Calculated properties

formula & space group & system & method & density of states within about 0.4 eV of the Fermi level [states/eV per atom] \\
\hline
Ba₃Ga₄Si₂ (barium gallium silicide) & C2/m & Siᵢ (q = 0), supercell of 27 atoms & DFT (LDA) & 0.457 \\